Within r2SCAN+rVV10, K2Pt3 [P-3m1] is found to have a density of 6.32 g/cm³, a cohesive energy of 4.17 eV/atom and a states at Fermi level of 0.478 per eV per atom.